Relaxed structures from a DFT study of interstitial In near the interface of amorphous Al2O3 on amorphous InGaZn4O7

They can include metastable forms and reference structures, such as a clean host or a free molecule. Learned potentials proposed many of the starting structures, and made any amorphous part.

A periodic cell (Al52Ga11In12O155Zn44, charge +3), relaxed in r2SCAN:
274
Lattice="11 0 0 0 11 0 0 0 25.5228" pbc="T T T"
O 2.245 0.266 0.148
Zn 0.564 1.243 0.065
Al 3.65 1.332 0.083
O 5.53 3.839 0.123
Zn 3.619 4.309 0.083
Zn 2.527 6.751 0.125
O 8.601 7.792 0.169
Al 10.678 4.569 0.294
Zn 10.56 7.975 0.417
Zn 5.133 8.723 0.363
Ga 6.685 0.515 0.506
In 7.612 5.871 0.62
O 7.036 9.751 0.589
O 3.24 8.703 0.787
Zn 8.688 2.355 1.337
O 6.068 7.263 1.397
O 2.94 5.505 1.606
O 3.991 1.933 1.729
O 10.452 1.571 1.757
O 7.837 4.001 1.973
O 10.786 4.469 2.11
O 0.743 7.85 2.127
In 7.779 8.489 2.122
O 6.895 1.323 2.163
In 5.838 3.16 2.175
Zn 1.062 5.971 2.341
Zn 4.526 6.649 2.316
O 8.776 6.662 2.55
Zn 2.404 8.941 2.593
Zn 10.662 10.892 2.632
Ga 2.995 1.038 3.028
O 9.485 9.457 3.024
O 1.609 10.731 3.045
Zn 0.296 2.77 3.108
O 5.096 4.917 3.057
In 9.043 4.87 3.564
Zn 10.425 7.773 3.612
O 2.162 2.581 3.726
In 3.206 4.385 3.697
O 3.779 7.873 3.654
O 6.924 9.593 3.684
Zn 6.081 0.482 3.764
O 4.224 10.947 3.808
O 1.66 5.657 4.292
O 5.425 2.526 4.443
Zn 5.463 8.544 4.515
Ga 8.576 10.197 4.613
O 10.179 0.313 4.747
O 10.345 3.364 4.779
Zn 5.895 5.329 4.821
O 7.633 4.53 5.015
O 0.858 8.42 4.979
Zn 0.893 10.366 4.967
O 9.814 6.41 5.127
Zn 2.581 7.333 5.123
O 6.511 7.059 5.27
O 7.42 0.57 5.365
O 4.12 4.955 5.673
Zn 4.002 10.797 5.704
In 7.121 2.713 5.764
In 0.516 4.742 5.807
Ga 8.178 7.142 5.884
O 8.869 8.907 5.907
Zn 9.877 1.667 6.067
In 4.197 2.924 6.237
O 5.276 9.463 6.185
O 2.178 10.941 6.266
In 10.691 7.916 6.678
O 2.031 3.371 6.792
O 4.843 1.11 6.942
O 3.148 7.684 6.934
Zn 6.578 10.731 6.939
Zn 1.722 1.423 7.333
O 8.459 2.341 7.282
O 5.883 3.703 7.408
O 0.533 6.048 7.431
Zn 4.72 5.33 7.636
Zn 2.36 9.398 7.582
O 8.731 7.063 7.734
O 10.879 1.409 7.765
Zn 5.003 8.497 7.83
O 0.508 9.204 7.999
Zn 2.26 6.641 8.29
O 5.636 6.745 8.525
O 6.662 9.751 8.612
Zn 7.067 2.724 8.721
Zn 9.868 2.799 8.724
Ga 2.059 3.702 8.691
Zn 4.268 0.887 8.808
O 3.787 9.96 8.8
Zn 7.38 5.917 8.858
Zn 0.051 10.831 8.901
O 3.254 5.035 9.014
Zn 10.197 5.671 8.976
O 2.629 1.984 9.08
O 8.564 4.494 9.229
In 8.383 8.681 9.17
O 0.39 4.004 9.42
O 5.816 1.606 9.777
O 2.42 7.541 9.939
O 9.463 10.263 9.882
O 8.647 2.149 10.147
O 10.4 7.114 10.241
O 7.54 7.243 10.422
Zn 5.724 10.268 10.401
Zn 5.55 7.167 10.476
O 1.259 10.944 10.469
In 2.856 9.475 10.718
Ga 8.551 0.526 10.981
Ga 1.025 7.222 11.076
Ga 8.396 3.728 11.167
Zn 3.46 5.184 11.18
In 2.248 1.637 11.317
Ga 5.426 2.548 11.303
O 6.582 4.004 11.285
O 4.787 8.741 11.26
O 3.964 0.234 11.446
Zn 0.408 4.388 11.445
O 3.739 3.268 11.484
Zn 10.794 10.026 11.606
O 7.133 10.619 11.593
O 9.589 4.983 11.805
Zn 8.955 6.993 11.754
O 4.942 6.113 12.02
O 1.698 5.747 12.058
O 1.193 8.755 12.066
O 0.613 2.654 12.158
O 9.745 0.432 12.364
O 9.419 8.658 12.696
O 8.382 2.66 12.878
Zn 6.461 5.27 12.851
O 5.589 1.733 13.108
Zn 4.794 7.827 13.051
Zn 7.837 9.681 13.127
Al 4.242 0.466 13.188
Ga 10.127 2.054 13.229
O 2.899 1.52 13.472
O 7.995 6.27 13.597
Zn 9.675 5.351 13.809
Zn 0.008 8.518 13.777
Zn 4.219 3.199 13.885
O 3.044 7.539 13.888
Al 2.062 6.059 14.05
O 6.375 8.405 14.105
Ga 7.084 2.401 14.156
Zn 1.522 2.678 14.204
O 2.671 4.375 14.209
O 0.285 6.621 14.294
O 4.245 10.045 14.268
O 10.416 3.75 14.414
O 6.186 4.052 14.4
O 0.127 1.324 14.547
O 7.174 10.75 14.629
O 1.231 9.662 14.785
Al 2.863 8.977 14.905
Al 7.612 7.395 14.955
Al 5.782 9.808 15.284
Al 0.344 10.989 15.575
O 7.816 1.927 15.787
O 9.107 7.812 15.81
O 4.181 2.833 15.852
Al 8.134 0.211 16.013
Al 6.077 4.903 16.014
O 1.967 6.003 16.034
O 9.693 10.403 15.962
Al 10.706 3.721 16.131
Al 2.995 4.254 16.124
O 4.41 5.449 16.052
Al 0.315 6.667 16.13
O 6.768 6.505 16.173
O 1.43 3.201 16.264
O 3.237 8.514 16.537
O 5.276 0.119 16.58
O 10.207 5.402 16.661
O 6.488 8.965 16.706
O 7.48 4.234 16.971
Al 9.765 8.941 16.971
O 0.914 0.466 17.09
Al 4.735 1.732 17.071
O 0.389 8.194 17.067
O 9.815 2.852 17.307
Al 3.504 6.323 17.404
Al 7.927 2.55 17.544
Al 1.573 1.952 17.573
Al 8.671 5.37 17.622
O 7.723 0.116 17.757
Al 6.423 7.484 17.781
Al 2.012 8.655 17.805
O 3.085 4.585 17.932
O 3.243 1.527 18.008
Al 6.094 10.266 17.995
O 6.06 2.453 18.088
O 5.035 6.522 18.399
O 7.8 6.613 18.538
O 2.455 7.16 18.589
O 9.476 9.449 18.658
O 2.277 10.001 18.874
O 1.052 2.909 18.959
O 5.934 8.819 19.06
O 8.718 1.949 19.174
Al 10.17 3.073 19.168
O 9.203 4.605 19.172
O 5.128 0.178 19.332
Al 8.938 0.172 19.25
Al 3.356 0.33 19.286
Al 2.475 4.116 19.49
Al 5.704 3.112 19.681
O 6.445 4.697 20.046
O 1.15 5.279 20.072
Al 5.184 5.939 20.065
O 0.733 8.389 20.141
Al 10.007 8.522 20.056
O 3.917 3.098 20.154
Al 8.153 5.654 20.172
O 10.691 0.266 20.264
Al 2.04 6.946 20.317
Al 1.206 10.124 20.417
O 9.308 7.029 20.473
Al 5.028 8.65 20.573
O 7.765 10.781 20.564
O 3.573 5.596 20.657
O 2.455 0.429 20.806
Al 6.128 0.353 20.871
O 10.541 3.052 21.014
O 3.297 8.341 20.983
O 5.939 2.088 21.118
O 5.849 7.164 21.19
Al 0.566 4.41 21.46
Al 10.766 1.428 21.68
O 9.557 9.204 21.662
O 5.289 9.997 21.66
Al 4.327 2.619 21.86
O 8.357 5.578 22.035
O 2.151 3.815 22.136
O 1.823 6.63 22.165
Al 9.031 7.324 22.198
Al 8.417 10.489 22.227
O 0.995 10.036 22.348
O 9.252 1.129 22.527
Al 3.298 5.354 22.522
Al 2.382 0.298 22.58
Al 2.944 8.096 22.742
O 3.992 1.147 22.791
O 4.717 4.09 22.823
O 6.839 0.345 22.988
O 1.087 1.57 22.991
O 10.789 4.881 23
O 7.634 7.963 23.005
Al 5.973 7.247 23.08
O 4.2 6.874 23.193
Al 8.963 4.592 23.311
O 10.415 7.527 23.332
O 7.567 3.394 23.381
Al 10.626 9.347 23.356
Al 5.087 10.581 23.387
Al 7.91 1.676 23.528
O 3.267 9.857 23.531
Al 0.784 6.401 23.672
Al 1.657 3.221 23.792
O 8.973 9.977 23.903
Al 6.061 4.234 23.975
O 5.781 8.906 24.092
O 2.373 5.147 24.2
O 6.52 5.904 24.224
O 1.905 7.889 24.236
Al 7.721 8.91 24.548
O 3.004 2.692 24.794
O 5.072 0.403 25.122
O 0.388 3.138 25.09
O 9.086 4.766 25.088
Al 2.146 9.549 25.051
O 0.318 9.646 25.072
O 8.024 1.504 25.265
O 0.401 6.154 25.506

A periodic cell (Al52Ga11In12O155Zn44, charge +3), relaxed in r2SCAN:
274
Lattice="11 0 0 0 11 0 0 0 25.5228" pbc="T T T"
Al 3.619 1.332 0.041
O 2.191 0.293 0.083
Zn 0.521 1.279 0.12
Zn 3.59 4.343 0.065
Zn 2.483 6.795 0.098
O 5.529 3.891 0.168
O 8.574 7.74 0.151
Al 10.665 4.572 0.325
Zn 10.567 7.89 0.418
Zn 5.111 8.648 0.389
Ga 6.66 0.507 0.476
In 7.542 5.823 0.65
O 7.03 9.743 0.582
O 3.215 8.756 0.779
Zn 8.641 2.318 1.411
O 3.019 5.608 1.46
O 6.001 7.221 1.496
O 3.963 1.867 1.713
O 10.425 1.535 1.813
In 7.835 8.453 2.049
O 6.816 1.362 2.126
O 7.735 3.954 2.08
O 10.809 4.451 2.129
In 5.687 3.185 2.216
O 0.774 7.598 2.165
Zn 1.299 5.725 2.449
Zn 4.464 6.51 2.409
Zn 2.278 8.822 2.511
O 8.661 6.59 2.586
Zn 10.753 10.875 2.754
Ga 2.956 0.933 2.957
O 9.555 9.38 2.974
O 1.666 10.607 3.024
Zn 0.326 2.76 3.123
O 4.877 4.82 3.334
In 8.965 4.803 3.595
Zn 10.451 7.688 3.598
O 6.989 9.546 3.591
Zn 6.295 0.418 3.7
O 2.138 2.392 3.807
O 3.775 7.948 3.779
O 4.27 10.93 3.835
O 1.873 5.388 4.377
Zn 5.61 8.63 4.476
O 5.318 2.444 4.598
Ga 8.666 10.042 4.586
O 10.183 3.334 4.692
In 3.383 3.849 4.669
O 10.228 0.231 4.765
Zn 5.752 5.693 4.84
O 0.943 8.403 4.944
O 9.952 6.277 5.057
Zn 2.452 7.074 5.091
Zn 3.322 9.441 5.195
O 7.589 0.43 5.301
O 7.579 4.984 5.256
Zn 0.765 10.34 5.452
In 4.449 0.853 5.733
O 6.362 7.303 5.68
O 8.916 8.63 5.741
In 0.348 4.752 5.757
Zn 9.462 1.671 5.867
Ga 8.168 6.821 5.917
O 4.622 4.692 6.103
O 5.143 9.803 6.079
O 2.503 0.151 6.16
In 6.537 3.312 6.242
O 1.894 3.539 6.602
O 3.205 7.929 6.721
In 10.696 7.902 6.674
Zn 6.856 10.819 6.984
Zn 1.586 1.617 7.061
O 8.244 2.461 7.147
O 5.594 1.469 7.306
O 0.65 6.143 7.375
Zn 5.41 8.32 7.391
O 0.594 9.633 7.406
O 10.752 1.517 7.535
O 8.808 6.915 7.714
Zn 2.489 9.478 7.936
Zn 4.726 5.153 7.979
Zn 2.451 6.743 8.122
O 6.294 4.09 8.226
O 6.804 9.569 8.415
Zn 9.738 2.883 8.547
Ga 2.016 3.837 8.483
O 5.547 6.819 8.566
Zn 10.985 10.973 8.709
Zn 4.288 1.175 8.782
O 2.599 2.11 8.849
Zn 7.012 2.39 8.855
Zn 7.304 5.659 8.935
Zn 10.249 5.709 8.916
O 3.908 10.28 8.973
O 3.127 5.163 9.056
O 0.395 3.994 9.302
O 8.799 4.484 9.344
In 8.444 8.505 9.258
O 2.177 8.043 9.502
O 9.518 10.216 9.714
O 5.768 1.385 10.044
O 8.592 2.068 10.081
O 10.339 7.264 10.083
Zn 5.736 10.195 10.146
O 1.202 0.01 10.257
O 7.525 7.063 10.441
Zn 5.53 7.247 10.456
Ga 1.032 7.357 10.803
In 2.883 9.643 10.831
Ga 8.548 0.412 10.864
In 2.156 1.742 11.016
Ga 8.452 3.714 11.13
O 6.625 3.964 11.334
Zn 0.428 4.435 11.296
Zn 3.463 5.135 11.294
O 4.758 8.814 11.284
O 7.249 10.259 11.335
Ga 5.439 2.532 11.441
O 3.72 3.217 11.427
Zn 10.804 10.049 11.46
O 1.687 5.854 11.656
O 3.527 0.369 11.834
O 9.644 5.001 11.818
Zn 8.979 6.953 11.777
O 4.955 6.142 12.001
O 1.218 8.793 11.95
O 0.703 2.72 12.123
O 9.759 0.455 12.228
O 9.48 8.654 12.62
Zn 6.514 5.327 12.81
O 8.464 2.698 12.875
O 5.673 1.668 13.145
Zn 4.798 7.841 13.057
Zn 7.828 9.593 13.07
Ga 10.193 2.033 13.154
Al 4.165 0.592 13.444
O 8.06 6.252 13.625
Zn 0.107 8.541 13.657
Zn 9.741 5.297 13.791
O 3.044 7.587 13.908
Ga 7.138 2.467 14.138
Zn 4.325 3.331 14.114
O 6.403 8.345 14.119
O 3.205 1.746 14.247
Zn 1.566 2.747 14.162
O 2.71 4.495 14.225
Al 2.097 6.159 14.291
O 0.302 6.657 14.255
O 4.275 10.032 14.335
O 0.256 1.252 14.376
O 10.532 3.716 14.412
O 6.191 4.108 14.355
O 7.246 10.677 14.596
O 1.27 9.648 14.782
Al 7.625 7.324 15.002
Al 2.901 8.995 14.967
Al 5.836 9.795 15.268
Al 0.384 0.005 15.526
O 7.824 1.928 15.766
O 9.143 7.794 15.851
O 9.727 10.431 15.934
Al 8.158 0.221 15.979
O 4.33 5.699 16.015
Al 10.755 3.77 16.141
Al 5.91 4.811 16.088
O 1.83 6.064 16.107
Al 0.136 6.758 16.098
O 4.586 3.257 16.173
Al 2.988 4.405 16.218
O 6.816 6.405 16.234
O 1.502 3.269 16.276
O 5.352 0.179 16.556
O 10.113 5.41 16.606
O 3.216 8.476 16.603
O 6.458 8.936 16.706
O 0.931 0.525 17.034
O 7.401 4.17 17.002
Al 9.754 9.001 16.984
Al 4.844 1.791 17.129
O 0.359 8.245 17.083
O 9.856 2.852 17.274
Al 3.503 6.498 17.434
Al 1.61 1.989 17.547
Al 7.958 2.534 17.559
Al 8.562 5.369 17.573
O 7.76 0.084 17.73
Al 6.432 7.482 17.81
Al 1.95 8.691 17.844
O 3.287 1.551 17.95
O 3.095 4.726 17.978
Al 6.111 10.274 17.986
O 6.163 2.354 18.222
O 5.033 6.565 18.437
O 7.79 6.615 18.578
O 2.435 7.23 18.643
O 9.473 9.455 18.679
O 1.094 2.932 18.947
O 2.223 10.068 18.865
O 8.776 1.933 19.149
Al 10.199 3.084 19.136
O 9.182 4.591 19.121
O 5.974 8.841 19.077
O 5.098 0.157 19.326
Al 8.951 0.17 19.264
Al 3.336 0.372 19.274
Al 2.506 4.173 19.517
Al 5.745 3.108 19.743
O 3.939 3.097 20.143
O 6.451 4.704 20.075
O 1.134 5.3 20.076
Al 5.184 5.941 20.085
Al 10.001 8.518 20.07
Al 8.18 5.638 20.167
O 0.727 8.422 20.161
O 10.683 0.27 20.283
Al 2.008 6.971 20.338
Al 1.19 10.155 20.435
O 9.342 7.004 20.483
Al 5.029 8.661 20.57
O 7.758 10.811 20.572
O 3.568 5.584 20.661
O 2.457 0.443 20.818
Al 6.107 0.349 20.851
O 10.534 3.051 20.981
O 3.297 8.355 20.989
O 5.92 2.07 21.173
O 5.831 7.173 21.203
Al 0.557 4.397 21.444
Al 10.746 1.444 21.688
O 9.528 9.2 21.663
O 5.295 10.002 21.67
Al 4.284 2.62 21.872
O 8.351 5.57 22.044
O 2.156 3.793 22.096
O 1.813 6.638 22.156
Al 9.016 7.317 22.197
Al 8.406 10.494 22.24
O 0.969 10.058 22.38
O 9.236 1.139 22.542
Al 3.279 5.348 22.517
Al 2.359 0.315 22.597
Al 2.948 8.097 22.741
O 3.965 1.155 22.821
O 4.701 4.087 22.837
O 6.842 0.321 23.044
O 1.066 1.599 22.983
O 10.774 4.845 22.993
O 7.616 7.96 23.001
Al 5.955 7.243 23.085
O 4.184 6.858 23.2
Al 8.945 4.592 23.34
O 10.404 7.511 23.318
O 7.546 3.392 23.403
Al 10.615 9.327 23.381
Al 5.075 10.572 23.395
O 3.26 9.855 23.525
Al 7.899 1.675 23.553
Al 0.77 6.373 23.652
Al 1.635 3.25 23.788
O 8.972 9.963 23.914
Al 6.042 4.233 23.987
O 2.314 5.124 24.145
O 5.757 8.878 24.116
O 6.507 5.903 24.233
O 1.892 7.896 24.212
Al 7.705 8.899 24.54
O 2.998 2.724 24.791
Al 2.122 9.559 25.034
O 5.047 0.398 25.114
O 0.377 3.146 25.108
O 9.053 4.738 25.134
O 0.295 9.575 25.118
O 8.021 1.509 25.293
O 0.373 6.133 25.456

A periodic cell (Al52Ga11In12O155Zn44, charge +3), relaxed in r2SCAN:
274
Lattice="11 0 0 0 11 0 0 0 25.5228" pbc="T T T"
Zn 0.423 1.069 0.013
O 5.516 3.82 0.112
Zn 3.577 4.287 0.078
O 8.598 7.849 0.105
Al 3.607 1.337 0.159
Al 10.616 4.507 0.217
O 2.218 0.273 0.256
Zn 10.586 8.002 0.343
Ga 6.674 0.588 0.445
Zn 5.228 8.827 0.433
In 7.612 5.951 0.54
O 7.052 9.822 0.544
O 3.346 8.794 0.734
O 3.115 5.751 1.289
Zn 8.672 2.33 1.373
O 6.12 7.291 1.466
O 10.417 1.495 1.791
O 4.032 1.924 1.796
O 7.854 4.098 1.932
Zn 1.243 6.023 1.87
O 10.837 4.497 2.021
O 0.791 7.905 2.019
O 6.912 1.367 2.1
In 7.859 8.6 2.051
In 5.888 3.229 2.167
Zn 4.551 6.587 2.334
O 8.873 6.823 2.487
Zn 2.446 8.888 2.505
Zn 10.854 10.931 2.825
Zn 0.173 2.816 3.044
O 9.57 9.494 2.977
Ga 3.04 1.153 3.163
O 4.941 4.821 3.206
O 1.871 10.698 3.194
In 9.123 5.037 3.383
Zn 10.555 7.769 3.542
O 3.848 7.924 3.618
O 6.94 9.689 3.621
O 1.979 2.595 3.679
Zn 6.45 0.671 3.921
In 3.102 4.264 4.043
O 1.71 5.712 4.266
O 4.429 1.034 4.397
O 6.548 2.698 4.412
Zn 5.537 8.581 4.416
O 10.03 3.493 4.629
Ga 8.693 10.027 4.597
O 10.358 0.133 4.856
Zn 5.778 5.413 4.933
O 0.916 8.39 4.929
O 7.725 5.17 5.054
O 10.009 6.373 5.051
Zn 2.608 7.382 5.086
Zn 1.091 10.279 5.133
O 7.776 0.359 5.57
O 6.283 7.143 5.601
In 8.075 3.261 5.711
In 0.389 4.832 5.722
O 4.222 4.487 5.82
O 8.87 8.645 5.789
Ga 8.136 6.891 5.879
Zn 4.071 10.851 5.923
In 5.121 2.602 5.952
O 5.297 9.492 6.075
O 2.29 10.946 6.435
Zn 9.619 0.911 6.452
In 10.709 7.851 6.628
O 1.597 3.443 6.729
O 3.27 7.656 6.888
Zn 6.689 10.569 6.994
O 5.216 1 7.159
Zn 1.601 1.534 7.155
Zn 5.309 7.983 7.309
O 8.582 2.299 7.375
O 6.254 3.75 7.416
O 0.565 6.059 7.461
O 8.735 6.861 7.702
O 0.636 9.171 7.829
Zn 2.57 9.337 7.788
O 10.866 1.212 7.887
Zn 4.745 4.9 7.864
Zn 2.337 6.637 8.249
Ga 1.929 3.757 8.547
O 6.729 9.366 8.482
O 5.596 6.5 8.552
Zn 7.064 2.504 8.715
Zn 4.212 1.005 8.831
Zn 9.943 2.7 8.821
Zn 10.19 5.63 8.947
Zn 7.343 5.726 8.886
Zn 0.116 10.621 8.927
O 2.564 2.049 8.95
O 3.186 4.986 9.024
O 3.841 10.112 9.037
In 8.465 8.443 9.246
O 8.633 4.418 9.281
O 0.357 3.968 9.477
O 2.332 7.658 9.848
O 9.439 10.152 9.829
O 5.775 1.546 9.854
O 8.583 2.05 10.14
Zn 5.697 9.996 10.12
O 10.318 7.13 10.189
Zn 5.47 7.117 10.435
O 7.478 7.073 10.464
O 1.206 10.895 10.487
Ga 8.469 0.394 10.913
In 2.844 9.49 10.883
Ga 0.976 7.228 10.997
In 2.179 1.65 11.101
Ga 8.378 3.681 11.138
O 6.56 3.946 11.291
Zn 3.41 5.056 11.287
O 4.753 8.687 11.305
Ga 5.423 2.469 11.39
O 7.053 10.415 11.417
O 3.699 3.152 11.516
Zn 0.388 4.357 11.469
Zn 10.729 10.003 11.615
O 3.63 0.271 11.776
O 9.577 4.945 11.807
Zn 8.911 6.924 11.802
O 1.653 5.755 12.006
O 4.889 6.054 12.001
O 1.117 8.713 12.065
O 0.681 2.612 12.173
O 9.653 0.412 12.311
O 9.35 8.633 12.67
Zn 6.45 5.265 12.8
O 8.414 2.689 12.892
O 5.653 1.636 13.124
Zn 4.743 7.74 13.069
Zn 7.691 9.573 13.051
Ga 10.135 1.994 13.194
Al 4.179 0.505 13.415
O 7.979 6.21 13.616
Zn 9.628 5.24 13.801
Zn 10.951 8.515 13.751
O 2.972 7.51 13.87
Al 1.965 6.055 14.034
Ga 7.093 2.424 14.137
Zn 4.288 3.251 14.053
O 6.323 8.285 14.146
O 3.18 1.637 14.205
Zn 1.556 2.652 14.178
O 2.694 4.413 14.204
O 0.173 6.611 14.219
O 6.163 4.066 14.349
O 4.212 9.958 14.341
O 0.2 1.217 14.425
O 10.477 3.683 14.391
O 7.162 10.622 14.621
O 1.206 9.585 14.829
Al 2.834 8.896 14.944
Al 7.57 7.288 14.993
Al 5.757 9.734 15.286
Al 0.346 10.962 15.559
O 7.789 1.878 15.762
O 9.069 7.791 15.825
Al 8.108 0.168 15.973
O 4.337 5.688 16.002
O 1.782 5.983 15.971
O 9.686 10.394 15.951
O 4.548 3.227 16.134
Al 10.713 3.742 16.116
Al 2.933 4.431 16.13
Al 5.874 4.756 16.069
Al 0.138 6.681 16.058
O 1.459 3.235 16.248
O 6.851 6.342 16.274
O 5.288 0.139 16.568
O 10.053 5.382 16.576
O 3.174 8.38 16.586
O 6.379 8.889 16.728
O 7.356 4.12 16.999
Al 9.72 8.944 16.971
O 0.886 0.489 17.07
Al 4.806 1.775 17.101
O 0.315 8.16 17.076
O 9.824 2.82 17.255
Al 3.514 6.485 17.407
Al 1.572 1.968 17.516
Al 7.93 2.499 17.542
Al 8.476 5.382 17.516
O 7.711 0.047 17.728
Al 6.403 7.46 17.835
Al 1.907 8.618 17.831
O 3.251 1.55 17.938
O 3.046 4.718 17.915
Al 6.062 10.243 17.988
O 6.122 2.328 18.212
O 5.013 6.537 18.456
O 7.774 6.623 18.598
O 2.428 7.173 18.633
O 9.445 9.429 18.664
O 2.233 10.014 18.818
O 1.053 2.923 18.913
O 8.761 1.902 19.139
Al 10.158 3.086 19.1
O 9.141 4.583 19.081
O 5.945 8.82 19.106
Al 8.911 0.137 19.227
Al 3.314 0.339 19.22
O 5.068 0.135 19.319
Al 2.436 4.133 19.422
Al 5.707 3.128 19.708
Al 9.996 8.496 20.044
O 3.898 3.158 20.116
O 6.424 4.715 20.08
O 1.141 5.274 20.083
Al 8.177 5.635 20.145
Al 5.157 5.948 20.118
O 0.718 8.386 20.081
O 10.691 0.231 20.28
Al 2.015 6.94 20.333
Al 1.207 10.107 20.378
O 9.358 6.986 20.493
Al 4.982 8.68 20.588
O 7.724 10.797 20.551
O 3.542 5.647 20.716
O 2.441 0.43 20.762
Al 6.073 0.363 20.835
O 10.518 3.064 20.96
O 3.249 8.384 20.985
O 5.872 2.088 21.137
O 5.748 7.19 21.263
Al 0.551 4.395 21.455
Al 10.726 1.447 21.625
O 9.548 9.205 21.642
O 5.255 10.028 21.674
Al 4.242 2.659 21.84
O 8.315 5.583 22.024
O 2.126 3.756 22.13
O 1.765 6.673 22.182
Al 9.02 7.309 22.204
Al 8.4 10.51 22.197
O 1.096 9.872 22.3
Al 2.379 0.287 22.535
O 9.215 1.162 22.479
Al 3.223 5.361 22.522
Al 2.753 8.229 22.707
O 3.943 1.182 22.775
O 4.662 4.126 22.826
O 1.042 1.495 22.944
O 6.825 0.347 23.019
O 10.756 4.86 22.986
O 7.611 7.972 22.986
Al 5.919 7.309 23.102
O 7.512 3.407 23.333
Al 8.937 4.57 23.264
O 4.087 6.966 23.316
Al 10.628 9.346 23.306
O 10.4 7.532 23.354
Al 5.06 10.626 23.393
Al 7.886 1.7 23.5
O 3.247 9.908 23.559
Al 0.782 6.386 23.74
Al 1.606 3.15 23.787
O 8.982 10.005 23.858
Al 6.024 4.245 23.962
O 5.775 8.937 24.101
O 2.298 5.138 24.151
O 6.421 5.938 24.228
O 1.838 7.93 24.296
Al 7.713 8.963 24.492
O 2.949 2.678 24.832
O 0.293 3.037 25.039
O 9.017 4.754 25.035
O 0.308 9.787 25.006
O 5.038 0.448 25.124
Al 2.15 9.594 25.085
O 8.046 1.553 25.234
Zn 3.213 6.87 25.177
O 0.299 6.11 25.497
